DFT results

1. Cs2LiBi (space group Cmcm): r2SCAN+rVV10 energy above hull (E_hull) 2 meV/atom, atomization energy per atom 2.01 eV per atom, theoretical density 4.49 g/cc, formation energy per atom including spin-orbit coupling -0.569 eV per atom
2. Ba5Si6 (space group Cmmm): r2SCAN meta-GGA CIELAB lightness L* 66, CIELAB a* (+ red, − green) 2, CIELAB b* -5, chroma C* 5
3. La2ScPt4Zn3 (space group P-4m2): r2SCAN meta-GGA C_abs/V of a small sphere in water (400–700 nm) 21 μm²/μm³, C_abs/V of a small sphere in water (700–1350 nm) 5.6 μm²/μm³
4. MgPuO4 (space group P21/c): r2SCAN meta-GGA minimum Pu–O interatomic distance 1.90 Å, minimum Mg–O interatomic distance 2.00 Å
5. La2Mo2O9 (space group P1): r2SCAN meta-GGA minimum Mo–O interatomic distance 1.75 Å, minimum La–O interatomic distance 2.37 Å
6. wurtzite LiBr (space group P63mc): r2SCAN meta-GGA average Bader charge of Li 0.90 e, average Bader charge of Br -0.90 e
7. AgCuAs2Se4 (space group Fmm2): r2SCAN+rVV10 CIELAB lightness L* 80, CIELAB a* (+ red, − green) 2, CIELAB b* 8, chroma C* 8
8. Sr2MgCu2 (space group Immm): r2SCAN meta-GGA electronic DOS at the Fermi energy 0.56 per eV per atom
9. Sr3TiGe2O9 (space group P-3m1): r2SCAN meta-GGA average Bader volume of Sr 14.8 Å³, average Bader volume of Ti 6.7 Å³, average Bader volume of Ge 5.9 Å³, average Bader volume of O 11.8 Å³
10. C8H8HoNO9 (space group P-1): r2SCAN+rVV10 V_zz(N) -3.09 ×10²¹ V/m², η of the EFG at N 0.89, absolute value of the nuclear quadrupole coupling constant of nitrogen 1.53 MHz, highest nuclear quadrupole resonance frequency of nitrogen 1.48 MHz
11. Y3AuIn2 (space group P4/mmm): r2SCAN meta-GGA V/N 25.4 Å3/atom
12. Ru4Al3Si (space group P4/mmm): r2SCAN meta-GGA T_vis of a 10 nm film 58 %, spectral width of the indefinite-permittivity range 0.00 eV, mean ε2 over 800–2500 nm (interband only, no Drude term) 6.9